## cadmium tin phosphide CdSn₃P₈ [R3̄], (112̄0) surface plane
PBEsol results
surface energy: 0.56 J/m²

## PrCu2Si2 [I4/mmm], (101) surface
r2SCAN results
surface energy: 1.58 J/m²

## YAgCd [P-62m], (10-11) surface
PBEsol results
surface energy: 1.20 J/m²

## yttrium tin phosphide YSnP₂ [R3̄m], (0001) surface plane, same facet, different termination
r2SCAN results
surface energy: 1.18 J/m²

## potassium chloride KCl, (210) surface plane
r²SCAN+rVV10 results
surface energy: 0.31 J/m²
experiment: KCl (Fm-3m): surface energy = 0.11 J/m² (298 K)

## tungsten nickel phosphide WNiP₂ [P6₃/mmc], (0001) surface plane, NM calculation
r2SCAN results
surface energy: 1.86 J/m²

## c-BP, (110) surface plane
r2SCAN results
surface energy: 2.10 J/m²

## NaCl-type KI, (110) surface plane
r²SCAN+rVV10 results
surface energy: 0.24 J/m²
experiment: KI (Fm-3m): surface energy = 0.139 J/m² ((001) face, extrapolated to 0 K, cleavage or contact angle)